crystal & symmetry & system & theory & remark & result \\
\hline
a-InGaZnO (In:Ga:Zn = 1:1:2) & - & Zn atom (bonded to 4 O at 1.97 to 2.08 Å), defect-free quenched configuration #4 & r2SCAN with semicore states & such values missed their lab check; a learned potential made the glass & C_Q(⁶⁷Zn) -19.1 MHz \\
GaN (wurtzite), B content 8.33% of cation sites & - & (0001) layer biaxially strained by -3%, one quasi-random Ga$_{44}$B$_{4}$N$_{48}$ structure, one polar domain & PBEsol & not checked against measurements & stiffness tensor element c$_{11}$ 419 GPa; stiffness tensor element c$_{12}$ 179 GPa; stiffness tensor element c$_{13}$ 111 GPa; stiffness tensor element c$_{33}$ 453 GPa; stiffness tensor element c$_{44}$ 93 GPa \\
the gas-phase dissociation WOCl → WCl + O & - & - & PBE0-D3(BJ)//ωB97X-D3(BJ) & not checked against measurements & ΔE$_{diss}$(0 K) 7.34 eV \\
NH$_{2}$/NH-terminated amorphous Si$_{3}$N$_{4}$ (4.3 NH$_{2}$/nm², 4.3 NH/nm²) & - & reaction N-H* + MoO2Cl2 → N-MoO2Cl* + HCl at a full inhibitor layer of CF3C2H4SH (bound by CF3C2H4SH + NH2* → C3H4SF3* + NH3; 3.4 per nm²), less one molecule per cell,, 1.16 nm² periodic slab model & optB88-vdW//r2SCAN+rVV10 & not checked against measurements; a lower path may exist; its edge-sharing tetrahedra may be unusually reactive; one patch of a glass that a learned potential made; the reference layer relaxed to a lower form; the slab has a lower form & transition-state level, with the zero of energy at the separated reactants 0.17 eV; activation barrier from the adsorbed state 1.06 eV \\
amorphous Ga-Zn-O with Ga:Zn = 1:2 & - & H atom (neighbours Zn at 1.81 Å (which has 4 O); nearest O at 2.17 and 2.25 Å) with the most spin in its sphere at interstitial H (charge 0; as H on metal; nearest metals Zn at 1.8 Å, Zn at 2.3 Å, Zn at 2.4 Å, Ga at 2.7 Å and Ga at 2.8 Å) & HSE06 on r2SCAN geometries & a learned potential made the glass; the structure isn't a minimum in HSE06; this form is never the stable one in HSE06 & s-projected atomic spin population (PAW sphere) 0.275 electrons \\
an N dangling bond (backed by three Ga) with S in place of the N near the interface of Al2SiO5 on GaN(0001) & - & 1.2 Å into the GaN from interface 2, the N face, (000-1), of GaN against Al2SiO5 & r2SCAN & one site in one model; not checked against measurements & passivation reaction energy (negative if exothermic) exchanging atoms with orthorhombic S8 and N2 molecules (Fermi level at mid-gap of GaN) -1.57 eV \\
a-InGaZnO (In:Ga:Zn = 5:1:3) & - & O atom (bonded to 1 In and 2 Zn; 3.46 Å from the defect) at an O vacancy (charge 0; the missing O was bonded to 1 Ga and 2 Zn; nearest metals Ga at 1.6 Å, Zn at 1.7 Å, Zn at 1.7 Å, Zn at 3.0 Å and Zn at 3.2 Å) & HSE06 on r2SCAN geometries & such values missed their lab check; a learned potential made the glass & ¹⁷O QCC (C_Q) -2.06 MHz \\
MoSe$_{2}$ (2H polytype, P63/mmc) containing 6.7×10²⁰ As atoms per cm³ on 2.08% of its Se lattice sites & - & layered bulk crystal, periodic neutral dopants, pristine r2SCAN+rVV10 cell, no SOC & TASK on r2SCAN+rVV10 geometries & not checked against measurements & energy of the conduction valley at 0.25 of the way from K to H relative to the band edge (undoped host) 0.032 eV; change on doping in the energy of the conduction valley at 0.25 of the way from K to H relative to the band edge -0.002 eV; depth of the valence valley at K below the valence band edge (undoped host) 0.330 eV; change on doping in the depth of the valence valley at K below the valence band edge -0.028 eV \\
amorphous SiO2 with 4.1 OH per nm² & - & reaction PhSH → SPh* + H* (by S-H scission, opening one of the surface's Si-O bonds; PhSH = benzenethiol), 1.45 nm² cell, gas at 10 Pa & transition-state theory on HSE06-D3(BJ)//r2SCAN+rVV10 & r2SCAN+rVV10 missed its lab check on sticking probabilities; one patch of a glass that a learned potential made; the product can fall back, so it assumes a further step that takes 1 s; the slab has a lower form; with estimated vibrations & log10(r$_{net}$ / s⁻¹) per site at 150 °C, competing reactions neglected -14.8; log10(r$_{net}$ / s⁻¹) per site at 250 °C, competing reactions neglected -14.9; log10(r$_{net}$ / s⁻¹) per site at 350 °C, competing reactions neglected -14.9; log10(r$_{net}$ / s⁻¹) per site at 450 °C, competing reactions neglected -15.0 \\
anatase TiO$_{2}$ co-doped with 1 W on Ti and 2 N on O sites per 8 formula units & - & lowest-energy arrangement identified, unstressed, Cm, a ≤ b in the ideal anatase setting & PBEsol & the same calculation in PBEsol on the r2SCAN+rVV10 structure missed its lab check & ion-clamped dielectric constant in the a direction 7.05; optical dielectric constant along the b axis 7.60; high-frequency dielectric constant along c 6.65 \\
wurtzite AlN & P63mc & Ge on N's site, charge +1, spin 1, about Cs symmetry, nucleus: Al with 3 N at 1.86 to 1.88 Å and 1 Ge at 2.28 Å, 2.28 Å from the atom with the most spin & DD-PBE0 on HSE06 geometries & - & atomic spin population (Voronoi partitioning) 0.055 electrons \\
zinc-blende InP & F-43m & interstitial Ti, with the pure elements as reservoirs & rev-vdW-DF2 with HSE06 band edges & a lower state may be missing; not checked against measurements & defect formation energy at mid-gap 1.25 eV; thermodynamically stable charge state at E$_{F}$ = E$_{VBM}$ + E$_{g}$/2 2 e \\
bare C54-TiSi2(001) & - & reaction [C4H9S]* + Ru(tmm)(CO)3 → [C4H9S]Ru(tmm)(CO)2* + CO (Ru(tmm)(CO)3 = tricarbonyl(trimethylenemethane)ruthenium) at a full inhibitor layer of butanethiol (bound by BuSH → C4H9S* + H*; 5.1 per nm²), less one molecule per cell,, 1.57 nm² cell, gas at 10 Pa & transition-state theory on rev-vdW-DF2//r2SCAN+rVV10 & not checked against measurements; a higher saddle may lie on the way; an unconfirmed saddle; other bonds change too; the slab has a lower form; with estimated vibrations & log10(r$_{net}$ / s⁻¹) per site at 150 °C, competing reactions neglected -20.6; log10(r$_{net}$ / s⁻¹) per site at 250 °C, competing reactions neglected -17.1; log10(r$_{net}$ / s⁻¹) per site at 350 °C, competing reactions neglected -14.7 \\
C–O bond cleavage in chemisorbed CO, leaving C and O adatoms on Ni(111) & - & - & RPBE//rev-vdW-DF2 & not checked against measurements & reaction energy with each species adsorbed separately 1.51 eV \\
cleavage of the SBr–F bond in gas-phase SFBr & - & - & B2GP-PLYP-D3(BJ)//ωB97X-D3(BJ) & not checked against measurements & ΔE$_{diss}$(0 K) 3.33 eV \\
a-InGaZnO (In:Ga:Zn = 1:2:1) & - & Ga atom (bonded to 5 O; 3.17 Å from the defect) at interstitial H (charge +1; as a hydroxyl; nearest metals Ga at 2.4 Å, Ga at 2.4 Å, Ga at 2.7 Å, Ga at 2.8 Å and Ga at 3.2 Å) & r2SCAN & such values missed their lab check; a learned potential made the glass; includes a lasting rearrangement of the glass & ⁷¹Ga C_Q -14.6 MHz; quadrupole asymmetry parameter η 0.21 \\
OBO adsorbed on the Mo (321) facet & - & - & r2SCAN+rVV10//rev-vdW-DF2 & the same calculation in rev-vdW-DF2 missed its lab check & formation energy w.r.t. H$_{2}$O(g) + BH$_{3}$(g) + H$_{2}$(g) -5.06 eV \\
the gas-phase ion-pair formation e⁻ + OsF3 → OsF2⁺ + F⁻ + e⁻ & - & - & CCSD(T)//ωB97X-D3(BJ) & not checked against measurements & thermodynamic threshold energy at 0 K 10.16 eV \\
(Ca, Si)-codoped w-GaN with Ca on 8.33% and Si on 8.33% of cation sites & - & (0001) layer biaxially strained by +2%, one quasi-random Ga$_{40}$Ca$_{4}$Si$_{4}$N$_{48}$ structure, one polar domain & r2SCAN & the same calculation in r2SCAN+rVV10 missed its lab check & effective piezoelectric coefficient d$_{33}$,f of a clamped film along the film normal 3.48 pm/V \\
amorphous In-Ga-Zn oxide (In:Ga:Zn = 1:3:2) & - & O atom (bonded to 1 In, 1 Ga and 1 Zn; 3.42 Å from the defect) at an O vacancy holding one H (charge -1; as H on metal; the missing O was bonded to 3 Ga; nearest metals Ga at 1.4 Å, In at 2.1 Å, Zn at 2.4 Å, Ga at 3.3 Å and Ga at 3.4 Å) & HSE06 on r2SCAN geometries & such values missed their lab check; a learned potential made the glass; metals trap two of the electrons, and in HSE06 such forms are almost never as stable as charge +1 & ¹⁷O QCC (C_Q) 4.36 MHz \\
bare Co(0001) surface & - & reaction MoCl5 → MoCl5* (between the inhibitors) at a full inhibitor layer of acetylacetone (enol) (bound by Hacac → C5H7O2* + ½ H2; 2.7 per nm²), 1.47 nm² periodic slab model & optB88-vdW//r2SCAN+rVV10 & not checked against measurements; other bonds change too; the inhibitors move aside, over an unknown barrier & E(adsorbed products) − E(separated reactants) -1.48 eV \\
Ge(001)-(2×1):H surface, apart from the reacting sites & - & reaction Si2H5* → SiH* + SiH4(g) (elimination from an adsorbed fragment; the group's SiH3 leaves with one of its own H atoms) at the two atoms of one dimer (Ge-Si2H5 and Ge-H), 2.56 nm² simulation cell & transition-state theory on HSE06-D3(BJ)//r2SCAN+rVV10 & not checked against measurements; the products lie above the transition state & common logarithm of the rate constant in s⁻¹ for going from the path's initial state over the barrier at 300 °C -2.4; common logarithm of the rate constant in s⁻¹ for going from the path's initial state over the barrier at 400 °C 0.0; common logarithm of the rate constant in s⁻¹ for going from the path's initial state over the barrier at 500 °C 1.8 \\
a-InGaZnO (In:Ga:Zn = 1:1:4) & - & Zn atom (bonded to 5 O; 3.31 Å from the defect) at interstitial H (charge -1; as a hydroxyl; nearest metals Zn at 2.3 Å, In at 2.6 Å, Ga at 2.7 Å, In at 2.8 Å and Ga at 2.8 Å) & r2SCAN & not checked against measurements; a learned potential made the glass; it may ionize in a larger cell; metals trap two of the electrons, and in HSE06 such forms are almost never as stable as charge +1; without the cell's charged background, about 0.2 eV higher per unit of positive charge; with the core hole its sign may differ & Zn 1s binding energy shift in the initial-state approximation, relative to the Zn mean in the pristine film -0.23 eV; Zn 1s binding energy shift in the initial-state approximation, relative to the same atom without the defect -0.10 eV \\
amorphous In-Zn-O with In:Zn = 1:1 & - & In atom (bonded to 5 O at 2.05 to 2.36 Å), defect-free quenched configuration #4 & r2SCAN with semicore states & such values missed their lab check, which had only other elements; a learned potential made the glass & ¹¹⁵In quadrupolar coupling constant C_Q 292 MHz \\